Computed values

When Pr2MgNi2 (P4/mbm) is calculated with r2SCAN, the √⟨u_c²⟩ of Pr at 298 K is 0.098 Å, the u_rms,⊥c(Pr, 298 K) is 0.100 Å, the √⟨u_c²⟩ of Mg at 298 K is 0.119 Å, the u_rms,⊥c(Mg, 298 K) is 0.116 Å, the √⟨u_c²⟩ of Ni at 298 K is 0.116 Å and the u_rms,⊥c(Ni, 298 K) is 0.129 Å. When p-type carriers in CdAl₄Sb₄S (R3m) is calculated with r²SCAN + SOC (remark: The undoped crystal's own electrons and holes change the coefficient by 10 μV/K or more up to 10¹⁸ per cm³ at 900 K, and the second set's often at heavier doping and lower temperature too. Those values hang on the gap, and on giving electrons and holes the same relaxation time. r2SCAN usually makes a gap too narrow. HSE06 gives these bands a gap of 1.14 eV), the thermoelectric power (TEP) at 600 K with doping of 1e+18 per cubic centimetre is 449 μV K⁻¹, the thermoelectric power (TEP) at 600 K with doping of 1e+19 per cubic centimetre is 255 μV K⁻¹, the thermoelectric power (TEP) at 600 K with doping of 1e+20 per cubic centimetre is 106 μV K⁻¹ and the thermoelectric power (TEP) at 600 K with doping of 1e+21 per cubic centimetre is 49 μV K⁻¹. When GaAl3N4 (Pmn21) (at 600 K) is calculated with r2SCAN, the third- to second-order force ratio F3/F2 in percent at classical thermal displacements is 17, the percent 4-phonon contribution to τ⁻¹ of heat-carrying phonons is 4 and the tunnelling contribution as a percentage of thermal conductivity is 1. We ran r2SCAN on SrGeOSe₂ (P2₁2₁2₁) and found that its elastic constant C44 is 22.9 GPa, its elastic constant C55 is 23.0 GPa and its elastic constant C66 is 16.4 GPa.